Computed values

diamond cubic Si (Fd-3m) / r2SCAN+rVV10 / formation energy: 0.00 eV/atom
Hf$_3$BiN (Pm$\bar{3}$m, no. 221) / GGA-PBE / formation energy: -0.44 eV/atom
NiFe$_2$F$_7$ (C2, no. 5) / r2SCAN+U / formation energy: -2.44 eV/atom
angelellite (Fe$_4$O$_3$(AsO$_4$)$_2$) / r2SCAN+U / formation energy: -1.55 eV/atom
AlHTe (P3m1, no. 156) / HSE06 hybrid DFT / formation energy: -0.31 eV/atom
TlRuF$_6$ (R$\bar{3}$, no. 148) / r2SCAN meta-GGA / formation energy: -2.09 eV/atom
Cs3RbAl4Cl16 (P-4) / r2SCAN meta-GGA / formation energy: -2.06 eV/atom
YHfNbO6 (Pc) / r2SCAN meta-GGA / formation energy: -3.52 eV/atom
SrLaCrTaO$_6$ (P2$_1$, no. 4) / r2SCAN meta-GGA / formation energy: -3.14 eV/atom
Tl$_2$ThUO$_6$ (Fm$\bar{3}$m, no. 225) / r2SCAN+U / formation energy: -2.79 eV/atom
MoHg$_2$P$_2$S$_2$ (P3m1, no. 156) / r2SCAN+rVV10 / formation energy: -0.39 eV/atom
trimanganese silicide (Mn$_3$Si) (Pm$\bar{3}$n, no. 223) / GGA-PBE / formation energy: -0.23 eV/atom; vs measured: Mn3Si (Fm-3m): formation enthalpy -136.8 kJ/mol
Mg2CoWO6 (R3) / r2SCAN+U / formation energy: -2.39 eV/atom
BaCu2Si2 (I4/mmm) / GGA-PBE / formation energy: -0.26 eV/atom
HfZrIr$_2$Sn$_2$ (P$\bar{6}$, no. 174) / r2SCAN meta-GGA / formation energy: -0.81 eV/atom
NiMo$_2$S$_4$ (P$\bar{1}$, no. 2) / r2SCAN meta-GGA / formation energy: -0.76 eV/atom
AgScSe$_2$ (P$\bar{3}$m1, no. 164) / r2SCAN+rVV10 / formation energy: -1.28 eV/atom
Pd$_7$Al (Fm$\bar{3}$m, no. 225) / GGA-PBE / formation energy: -0.32 eV/atom
TlCuF$_6$ (R$\bar{3}$, no. 148) / r2SCAN meta-GGA / formation energy: -1.82 eV/atom
diantimony trioxide (Sb$_2$O$_3$) (Pnnm, no. 58) / r2SCAN+rVV10 / formation energy: -1.43 eV/atom; vs measured: Sb2O3 (phase not stated): formation enthalpy -164.9 kcal/mol (298 K)
YPdB$_4$ (Cmmm, no. 65) / GGA-PBE / formation energy: -0.45 eV/atom
Rb$_3$Cu$_3$As$_2$ (R$\bar{3}$m, no. 166) / HSE06 hybrid DFT / formation energy: -0.37 eV/atom
Eu4B2O9 (P-1) / r2SCAN meta-GGA / formation energy: -3.03 eV/atom
YWB$_4$ (Pbam, no. 55) / r2SCAN meta-GGA / formation energy: -0.64 eV/atom